When SnSiBi2Te6 in P31m is calculated with r²SCAN+rVV10, the V/N is 34.9 Å³/atom.
When the WLa2N4(010) surface in Fddd (film 13.3 angstroms in thickness) is calculated with r²SCAN, the surface energy σ is 1.39 J/m2.
When a Ti atom occupying a W lattice site in RuMn4W in F-43m (on 1 of 4 sublattice sites) is calculated with r²SCAN (remark: doubtful: the average over energy may be far from the value at the Fermi level itself, and can even change the other way), the DOS within ~0.4 eV of EF is 1.046 states/eV per atom.
When ThHfCa2Br12 in Pmm2 is calculated with r²SCAN+D3(BJ), the hole conductivity effective mass (directional harmonic mean) is 1.054 m₀, the VRH shear modulus G is 12.33 GPa, the VRH-averaged elastic modulus E is 31.66 GPa, the ΔH_mix relative to CaThBr6 (Pmma) and CaHfBr6 (Pmma) is 15.72 meV/atom and the Hill-averaged Poisson ratio is 0.284.